Calculated properties

crystal; system; theory; average effective coordination number of Zr; mean bond length around Zr [Å]; average effective coordination number of O; mean bond length around O [Å]
monoclinic ZrO₂, space group P21/c; polar-phase (011) in-plane lattice, ε_∥ = +1%, this phase in its lowest-energy epitaxial orientation; r2SCAN+rVV10; 6.4; 2.132; 3.3; 2.131